Simulation summary

the gas-phase dissociative electron attachment e⁻ + Mo(iPrCp)2H → Mo(iPrCp)2 + H⁻ was studied in B2GP-PLYP-D3(BJ)//ωB97X-D3(BJ) (remark: not checked against measurements), where its Eth (thermochemical, 0 K) equals 2.19 eV.
the electron-induced heterolytic cleavage NBr₃ → NBr₂⁺ + Br⁻ in the gas phase was studied in PBE0-D3(BJ)//ωB97X-D3(BJ) (remark: not checked against measurements), where its Eth (thermochemical, 0 K) equals 7.44 eV.
the gas-phase dissociative electron attachment e⁻ + Ti(NH2)(NMe2) → Ti(NH2)⁻ + NMe2 was studied in B2GP-PLYP-D3(BJ)//ωB97X-D3(BJ) (remark: not checked against measurements; a structure keeps a stray imaginary mode), where its Eth (thermochemical, 0 K) equals 2.94 eV.
I atom elimination from NbI₅ upon gas-phase electron capture to leave the NbI₄⁻ anion was studied in ωB97M-V//ωB97X-D3(BJ) (remark: not checked against measurements; far from the other functionals), where its Eth (thermochemical, 0 K) equals -2.17 eV.
Within CCSD(T)//ωB97X-D3(BJ), dissociative ionization of gas-phase SiCl₃(OSiH₃) by electron impact to give SiCl₂(OSiH₃)⁺ + Cl + 2e⁻ (remark: not checked against measurements) is found to have an Eth (thermochemical, 0 K) of 12.08 eV.
Within r²SCAN-D4//ωB97X-D3(BJ), the gas-phase dissociative ionization e⁻ + GeMe3(CH2tBu) → GeMe3 + CH2tBu⁺ (rearranged) + 2 e⁻ (remark: not checked against measurements) is found to have an Eth (thermochemical, 0 K) of 9.48 eV.
the gas-phase dissociative electron attachment e⁻ + Ti(NHMe)4 → Ti(NHMe)3⁻ + NHMe was studied in PBE0-D3(BJ)//ωB97X-D3(BJ) (remark: not checked against measurements; a ground state's spin is unsure), where its Eth (thermochemical, 0 K) equals 3.45 eV.
Within PBE0-D3(BJ)//ωB97X-D3(BJ), the reaction GeH(OH)₂(g) + e⁻ → GeH(OH)(g) + OH⁺(g) + 2e⁻ (remark: not checked against measurements) is found to have an Eth (thermochemical, 0 K) of 15.71 eV.
the gas-phase ion-pair formation e⁻ + BMe(OH2) → B(OH2)⁻ (as loosely held pieces) + CH3⁺ + e⁻ was studied in CCSD(T)//ωB97X-D3(BJ) (remark: not checked against measurements), where its Eth (thermochemical, 0 K) equals 8.02 eV.
dissociative ionization of gas-phase HfOBr by electron impact to give HfO⁺ + Br + 2e⁻ was studied in B2GP-PLYP-D3(BJ)//ωB97X-D3(BJ) (remark: not checked against measurements), where its Eth (thermochemical, 0 K) equals 11.42 eV.
the gas-phase dissociative electron attachment e⁻ + InEt(hmds) → In(hmds)⁻ + C2H5 (hmds: bis(trimethylsilyl)amido) was studied in B2GP-PLYP-D3(BJ)//ωB97X-D3(BJ) (remark: not checked against measurements), where its Eth (thermochemical, 0 K) equals 0.13 eV.
Within B2GP-PLYP-D3(BJ)//ωB97X-D3(BJ), the gas-phase dissociative electron attachment e⁻ + AsH2(NHMe) → AsH2 + NHMe⁻ (remark: not checked against measurements) is found to have an Eth (thermochemical, 0 K) of 2.14 eV.
dissociative ionization of gas-phase MoF₂Cl₂ by electron impact to give MoFCl₂⁺ + F + 2e⁻ was studied in B2GP-PLYP-D3(BJ)//ωB97X-D3(BJ) (remark: not checked against measurements), where its Eth (thermochemical, 0 K) equals 13.62 eV.
Within PBE0-D3(BJ)//ωB97X-D3(BJ), dissociative ionization of gaseous VCl₃I into VCl₂I + Cl⁺ + 2 e⁻ by electron impact (remark: not checked against measurements) is found to have an Eth (thermochemical, 0 K) of 16.04 eV.
Within ωB97M-V//ωB97X-D3(BJ), the gas-phase dissociative ionization e⁻ + CrO2Br → CrOBr⁺ + O + 2 e⁻ (remark: not checked against measurements; unsure, as CCSD(T) disagrees; a ground state's spin is unsure) is found to have an Eth (thermochemical, 0 K) of 13.36 eV.
dissociative ionization of gas-phase MoOS₂ by electron impact to give MoS₂⁺ + O + 2e⁻ was studied in B2GP-PLYP-D3(BJ)//ωB97X-D3(BJ) (remark: not checked against measurements; spin-contaminated), where its Eth (thermochemical, 0 K) equals 14.64 eV.
the dipolar dissociation (DD) channel e⁻ + Sn(SH)₄ → [SH]⁻ + [Sn(SH)₃]⁺ + e⁻ (gas phase) was studied in CCSD(T)//ωB97X-D3(BJ) (remark: not checked against measurements), where its Eth (thermochemical, 0 K) equals 7.84 eV.
Within PBE0-D3(BJ)//ωB97X-D3(BJ), the gas-phase ion-pair formation e⁻ + CF2BrCF2Br → CF2BrCFBr⁺ + F⁻ + e⁻ (parent molecule: 1,2-dibromotetrafluoroethane) (remark: not checked against measurements) is found to have an Eth (thermochemical, 0 K) of 9.95 eV.
Within B2GP-PLYP-D3(BJ)//ωB97X-D3(BJ), the gas-phase dissociative ionization e⁻ + SnCl2Br2 → SnCl2Br + Br⁺ + 2 e⁻ (remark: not checked against measurements) is found to have an Eth (thermochemical, 0 K) of 14.65 eV.
the gas-phase dissociative ionization e⁻ + Ir(iPr-amd)(CO) → Ir(CO) + iPr-amd⁺ (rearranged) + 2 e⁻ (iPr-amd: N,N'-diisopropylacetamidinato) was studied in PBE0-D3(BJ)//ωB97X-D3(BJ) (remark: not checked against measurements), where its Eth (thermochemical, 0 K) equals 9.23 eV.
the gas-phase dissociative ionization e⁻ + Ru(CO)3(CNMe) → Ru(CO)3⁺ + CNMe + 2 e⁻ (CNMe: methyl isocyanide) was studied in B2GP-PLYP-D3(BJ)//ωB97X-D3(BJ) (remark: not checked against measurements), where its Eth (thermochemical, 0 K) equals 9.95 eV.
Within r²SCAN-D4//ωB97X-D3(BJ), the gas-phase dissociative ionization e⁻ + CHF2CF2CH2F → CHF2CF2CH2⁺ (rearranged) + F + 2 e⁻ (parent molecule: 1,1,2,2,3-pentafluoropropane) is found to have an Eth (thermochemical, 0 K) of 12.44 eV.
the gas-phase ion-pair formation e⁻ + Mo(CO)2(NO) → Mo(CO)(NO)⁻ + CO⁺ + e⁻ was studied in r²SCAN-D4//ωB97X-D3(BJ) (remark: not checked against measurements), where its Eth (thermochemical, 0 K) equals 14.50 eV.
the gas-phase ion-pair formation e⁻ + GaMe2(OH) → GaMe(OH)⁺ + CH3⁻ + e⁻ was studied in PBE0-D3(BJ)//ωB97X-D3(BJ) (remark: not checked against measurements), where its Eth (thermochemical, 0 K) equals 9.87 eV.